| Compound | Space group | Theory | Remark | Energy of formation [eV/atom] |
|---|---|---|---|---|
| rhombohedral Co-Ni compound Co₃Ni | R-3m | vdW-DF-C09 | doubtful: it includes the strain energy of another functional's geometry | 0.01 |
| Ag3Al | C2/m | PBEsol+D3(BJ) | doubtful: it includes the strain energy of another functional's geometry | -0.07 |